DFT results

- CaAl2SiN4 [Pmn21, no. 31]: r2SCAN meta-GGA (remark: signs depend on the cell's orientation) electronic contribution to the electro-optic coefficient r23 -0.11 pm/V, electronic contribution to the electro-optic coefficient r42 -0.11 pm/V, electronic contribution to the electro-optic coefficient r33 0.15 pm/V
- Ce4ThO9 [I-4, no. 82]: HSE06 hybrid DFT theoretical energy gap 0.20 eV
- Zr3CN2 [Immm, no. 71]: r2SCAN meta-GGA rms displacement of N along the a axis at 298 K 0.062 Å, rms displacement of N along the b axis at 298 K 0.061 Å, root-mean-square displacement of nitrogen along the c axis at 298 K 0.062 Å
- Ca6Ga2Ge [Immm, no. 71]: r2SCAN meta-GGA D(EF) 0.39 per eV per atom, bare Sommerfeld coefficient 8.28 mJ/(mol K²)
- perovskite NdNiO3 [Pnma, no. 62]: r2SCAN meta-GGA Dsw 521 meV Å², micromagnetic exchange stiffness 3.7 pJ/m
- NiAs2O [C2/m, no. 12]: r2SCAN meta-GGA convex hull distance ΔE_hull 333 meV per atom, cohesive energy Ec 3.69 eV per atom, D(EF) 0.24 per eV per atom, bare Sommerfeld coefficient 2.24 mJ/(mol K²), mass per unit volume 5.56 g cm⁻³
- ZnWN2 [P63mc, no. 186], p-type carriers: r2SCAN + SOC (remark: The undoped crystal's own electrons and holes change the coefficient by 10 μV/K or more up to 10¹⁹ per cm³ at 300 K, up to 10²⁰ at 600 K and up to 10²⁰ at 900 K, and the second set's often at heavier doping and lower temperature too. Those values, of which some even have their sign reversed, hang on the overlap, and on giving electrons and holes the same relaxation time. r2SCAN can close a real gap. HSE06 gives these bands a gap of 0.35 eV) Seebeck coefficient at 900 K and a carrier concentration of 1e+20 cm⁻³ 2 μV/K
- Ti2NbMn3 [P4/mmm]: r2SCAN meta-GGA convex hull distance ΔE_hull 30 meV per atom
- Ca3Co2Ga9 [Immm]: r2SCAN meta-GGA ⟨V_Bader⟩(Ca) 13.3 Å^3, ⟨V_Bader⟩(Co) 15.6 Å^3, ⟨V_Bader⟩(Ga) 19.7 Å^3
- beta-silver(I) iodide, geometry: r2SCAN-rVV10: an optimally tuned hybrid with spin-orbit coupling theoretical minimum direct band gap 3.09 eV [expt.: band gap 2.8 eV (wurtzite, 300 K)]
- Sr2VMoO6 [Cmmm, no. 65]: r2SCAN+U shifted to the HSE06 gap linear absorption coefficient (direct transitions, 589 nm) 25 per μm
- IrSb2 [P21/c, no. 14], interstitial hydrogen atom: HSE06 hybrid DFT (remark: further charges may be stable) (-/+) CTL above the VBM 0.57 eV, (-/+) CTL below the CBM 0.19 eV